Calculated properties

Task: estimate the MACE-MPA-0 (machine-learned potential) result for Rb3CuO2 [P21/c].
Answer: formation energy per atom -1.10 eV per atom

Q: What does PBE give for copper germanium selenide [Cm]?
A: The lattice parameter along the a axis is 6.898 Å, the b-axis length is 11.87 Å and the unit cell dimension c is 4.046 Å.

Q: What does LDA give for a (100)-oriented film of NbV (thickness ~8 Å, Ta replacing the outermost V atoms) (remark: doubtful)?
A: The E_vac − EF is 4.17 eV.

Task: estimate the r2SCAN result for InAl2GaAs3Sb(010) surface [Cm] (4.2 Å thin film).
Answer: calculated min. direct gap 2.087 eV

Q: What does LAK give for GeC7 [P-43m] (remark: doubtful: it includes the strain energy of another functional's geometry)?
A: The formation energy per atom is 0.74 eV per atom.

Q: What does SevenNet-l3i5 (machine-learned potential) give for Zr substituting for Ta in TaNbN2 [Imm2] (1 in 9)?
A: The substitution energy E_sub is -0.65 eV.

Q: What does PBEsol give for LaSi2TaO8 [I-4m2]?
A: The lattice parameter along the a axis is 6.866 Å, the unit cell dimension c is 5.977 Å, the theoretical density is 5.940 g/cm^3, the mean nearest-neighbour (NN) spacing is 1.743 Å and the average distance from Si to its 4 nearest neighbors is 1.646 Å.

Task: estimate the SevenNet-l3i5 (machine-learned potential) result for a molybdenum dopant on a niobium site (Mo_Nb) in TaNb2CN2 [P-6m2] (1 out of 8).
Answer: substitution energy E_sub 0.90 eV

Q: What does revPBE give for polar orthorhombic hafnia(100) surface [Pca21] (5.3 Å thin film) (remark: doubtful: it includes the strain energy of another functional's geometry)?
A: The surface energy σ is 0.97 J m⁻².

Q: What does HSE06 give for the (010) surface of InAl3AsBi3 [Cm] (11.1 Å film)?
A: The calculated E_gap is 0.77 eV.

Q: What does PBE give for neutral oxygen at an interstitial site (O_i) in TiIr2Al [P4/mmm] (32-site supercell)?
A: The average DOS within approximately ±0.4 eV of the Fermi level is 0.389 states/eV per atom.

Q: What does r2SCAN give for MgCdSn2Si4O12 [C2]?
A: The reciprocal of the direction-averaged inverse hole effective mass is 1.403 m_e and the energy of mixing ΔE_mix (reference states: CdSnSi2O6 and MgSnSi2O6, both in space group C2/c) is 7.163 meV/atom.

Task: estimate the PBEsol result for InBiGaAlSb4 [I-4].
Answer: lattice parameter along the a axis 6.384 Å, unit cell dimension c 13.19 Å, theoretical density 5.606 g/cm^3, mean nearest-neighbour (NN) spacing 2.740 Å and min. internuclear distance 2.679 Å

Task: estimate the PBE result for HfPtGe2(100) surface [Pmn21] (3.8 Å thin film).
Answer: ionization energy 4.15 eV

Task: estimate the PBE result for fergusonite yttrium niobate(010) surface (16.6 Å thin film).
Answer: ionization energy 7.12 eV

Task: estimate the HSE06@PBE result for InAl2PAs2(010) surface [Cm] (4.1 Å thin film).
Answer: calculated min. direct gap 2.663 eV

Q: What does LDA give for PdNiSi2 [Pmn21] (remark: doubtful)?
A: The average DOS within approximately ±0.2 eV of the Fermi level is 0.239 states/eV per atom.

Task: estimate the PBEsol result for a neutral lithium-on-sodium antisite (Li_Na) in NaLiY2O4 [P21] (32-atom cell, μi = μi(pure element)).
Answer: formation energy E_f -0.62 eV

Task: estimate the PBEsol result for Ga2AlInO6 [R3].
Answer: conduction-band effective mass 0.25 m_e

Q: What does PBE give for manganese arsenide(100) surface [Pnma] (10.8 Å thin film)?
A: The magnetic moment is 1.23 μ_B/atom.

Q: What does SevenNet-l3i5 (machine-learned potential) give for ordered TiGe0.5Si1.5 [P2/c]?
A: The cell volume per atom is 14.6 Å3/atom.

Q: What does PBE give for lanthanum monoxide(110) surface [Fm-3m] (9.0 Å thin film) (remark: doubtful: it includes the strain energy of another functional's geometry)?
A: The surface energy σ is 1.24 J m⁻².

Q: What does PBE+U give for 2H-barium manganite [P63/mmc] (remark: not the ground state)?
A: The magnetic moment is 0.60 μ_B/atom.

Task: estimate the PBE result for the (001) surface of FeMoSi2 [P21] (4.7 Å film).
Answer: average DOS within approximately ±0.2 eV of the Fermi level 0.866 states/eV per atom, spin polarization around the Fermi energy -32.74 % and largest single-site spin moment (m_max) 1.861 Bohr magnetons

Task: estimate the PBE result for CsRbKScH6 [F-43m].
Answer: ε∞ (isotropic average) 3.116

Task: estimate the HSE06@PBE result for a two-dimensional crystal of alpha-molybdenum trichloride (1 layer thick).
Answer: calculated E_gap 1.65 eV

Task: estimate the PBEsol result for AgCuS2(010) surface [P21/c] (7.2 Å thin film).
Answer: average DOS within approximately ±0.2 eV of the Fermi level 0.566 states/eV per atom

Q: What does PBE give for a neutral lithium vacancy defect (v_Li) (site 3 of 5) in Li5PCl2 [P2/m] (32-site supercell) (remark: doubtful)?
A: The total magnetization of the cell is 0.253 Bohr magnetons and the largest single-site spin moment (m_max) is 0.022 Bohr magnetons.

Q: What does PBEsol give for a neutral selenium-on-germanium antisite (Se_Ge) in BaLiAgGeSe4 [I-4] (32-site supercell)?
A: The calculated widest DOS gap near the Fermi level EF is 0.768 eV and the calculated energy gap between occupied and unoccupied states is 0.768 eV.

Q: What does PBE give for PtPdSi2(010) surface [Pmc21] (6.1 Å thin film)?
A: The mean nearest-neighbour (NN) spacing is 2.390 Å, the extent of the slab's atomic coordinates along the surface normal is 4.755 Å and the min. internuclear distance is 2.359 Å.

Task: estimate the PBE result for K8Se3S [Pm-3m].
Answer: theoretical density 2.132 g/cm^3, mean nearest-neighbour (NN) spacing 3.296 Å, lattice parameter along the a axis 7.681 Å, average distance from Se to its 8 nearest neighbors 3.341 Å and average distance from S to its 8 nearest neighbors 3.281 Å

Task: estimate the r2SCAN result for a lead dopant on an indium site (Pb_In) in Sc3InGa2N6 [Cm] (1 out of 4).
Answer: largest single-site spin moment (m_max) 0.146 Bohr magnetons